Simulation summary

iridium aluminum germanide IrAl2Ge3 (I4cm), wavelength: 300, thickness: 10 by GGA-PBEsol -> C* 1, flat-surface absorptance averaged over the solar spectrum 35 %, visible light transmission (VLT) at 10 nm film thickness 14 %, width of the hyperbolic energy window 0.00 eV, polarization contrast in reflectance at 300 nm 10 points
CuBSeS (Cc), carriers: holes by PBEsol, with HSE06's band energies -> μp along the axis of maximum hole mobility, from full matrix elements 1300 cm²/(V s), p-type weighted mobility μp(md*/m0)^(3/2) 330 cm²/(V s), hole transport relaxation time τh 170 fs, magnitude of the Seebeck coefficient at a hole concentration of 10¹⁸ cm⁻³ in that model 380 uV/K, percentage of hole resistivity due to acoustic phonon scattering (rounded to the nearest 5%) 5 %, HSE06 valence-band density-of-states mass 0.61 m0
Sc6Ru7Al16 intermetallic (Fm-3m) by r²SCAN -> volume per atom 16 Å³ per atom
barium tungsten oxide Ba3WO6 (R-3) by r²SCAN -> calculated density 6.77 g/cm^3, formation energy ΔEcp relative to the most competing phases 31 meV per atom, cohesive energy per atom 6.02 eV per atom
strontium platinum carbide SrPtC3 (P6/mmm) by linear response in r²SCAN -> λep 0.25
strontium zinc oxide SrZn2O3 (Cmc2_1) by r²SCAN -> E_f -2.1 eV per atom
sodium lanthanum tantalum oxide NaLaTa2O7 (I-4m2) by r²SCAN -> maximum thickness-extensional electromechanical coupling k_t² 0.1 %, maximum longitudinal piezoelectric strain coefficient 2.4 pC/N, highest longitudinal piezoelectric stress constant 0.16 C m⁻², largest thin-film transverse piezoelectric coefficient e31,f 0.17 C m⁻², piezoelectric voltage coefficient g33 along the direction of its maximum 9.0 mV m/N, max. harvester FoM e31,f²/ε 0.4 GPa
thenardite-type Cd2SiO4 by r²SCAN -> calculated density 6.01 g/cm^3, formation energy ΔEcp relative to the most competing phases -13 meV per atom, cohesive energy per atom 4.65 eV per atom
Zn(HCO2)2 (Imm2) by r²SCAN, of the electrons alone, at long wavelengths -> optical refractive index 1.626, birefringence Δn 0.245
lithium magnesium iodide Li2MgI4 (I-42m) by r²SCAN+rVV10 -> calculated density 3.65 g/cm^3, formation energy ΔEcp relative to the most competing phases 33 meV per atom, cohesive energy per atom 2.83 eV per atom
NaTaO3 (R-3), gap: HSE06, wavelength: 589, thickness: 500 by r²SCAN with independent particles and HSE06's gap, where absorption reaches 1 per μm (remark: by direct transitions alone, 0.05 eV above the indirect gap) -> optical absorption edge taken at α = 1 μm⁻¹ 6.41 eV
ClO2 (P-1) by r²SCAN -> r2SCAN electronic dielectric constant 5.29
YBiMoO6 (Pca21) by r²SCAN -> E_f -2.5 eV per atom
KBr2Cl (P2/m) by r²SCAN+rVV10 -> E_f -1.1 eV per atom
SrCaIBr3 (Pc) by r²SCAN+rVV10 -> lowest zone-centre optical mode frequency 30 cm^-1, highest optical phonon frequency for q → 0 including the nonanalytic term 243 cm^-1, mean infrared-active phonon frequency 54 cm^-1
barium iodide BaI4 (Cm) by HSE06 -> computed direct gap Eg^dir 2.57 eV
indium gallium selenide InGa2Se3 (C2/c) by HSE06 -> computed band gap 1.6 eV
Ba5Ga5Bi (P-6m2) by r²SCAN -> E_f -0.7 eV per atom
SrGa7P (I4mm), wavelength: 532, thickness: 10 by GGA-PBEsol -> smallest principal plasma frequency ħω_p 3.51 eV, principal plasma energy ratio ħω_p,mid/ħω_p,max 1, R(532 nm) 77 %, plasmonic quality factor −ε1/ε2 at 532 nm 0.89, L* 90, CIELAB red–green component 1
thallium molybdenum oxide Tl2Mo2O7 (P-1) by r²SCAN+rVV10 -> E_f -1.9 eV per atom
YBr4O(ClO2) (P-1) by HSE06 -> computed band gap 2.9 eV
ThB2C2 (P4/mbm) by r²SCAN -> smallest principal plasma frequency ħω_p 4.60 eV, flat-surface absorptance averaged over the solar spectrum 47 %, plasmonic quality factor −ε1/ε2 at 633 nm 0.20, R(633 nm) 46 %, visible light transmission (VLT) at 10 nm film thickness 52 %, polarization contrast in reflectance at 633 nm 17 points
BaAgSn intermetallic (P6_3/mmc) by r²SCAN+rVV10 -> width of the transparency window above the lowest plasmon 0.00 eV, width of the hyperbolic energy window 0.06 eV, C* 36, L* 81, CIELAB red–green component -8, CIE 1976 colour parameter b* 35
magnesium platinum antimonide Mg3Pt4Sb4 (P-43m) by r²SCAN -> E_f -0.6 eV per atom
GeCl3 (R-3) by HSE06 -> computed band gap 4.5 eV
thallium thorium iodide TlThI (P4/nmm) by r²SCAN+rVV10 -> net spin moment 0.0 μB per atom
Sr3Ir4Sn4 intermetallic (I-43m) by r²SCAN -> calculated density 9.37 g/cm^3, formation energy ΔEcp relative to the most competing phases -27 meV per atom, cohesive energy per atom 4.85 eV per atom, DOS at the Fermi level 0.69 per eV per atom
ordered Ge0.75Si0.25 (P3m1) by r²SCAN+rVV10 -> volume per atom 22 Å³ per atom
strontium lanthanum titanium oxide SrLa4Ti4O15 (P3c1) by r²SCAN -> calculated density 6.05 g/cm^3, formation energy ΔEcp relative to the most competing phases 16 meV per atom, cohesive energy per atom 6.88 eV per atom
rubidium strontium chloride RbSrCl3 (Pnma) by r²SCAN+rVV10 -> volume per atom 33 Å³ per atom
Sr4NiAu intermetallic (P2_1/c) by r²SCAN -> E_f -0.3 eV per atom
ZnSiAsP (I2_12_12_1) by r²SCAN+rVV10 -> E_f -0.3 eV per atom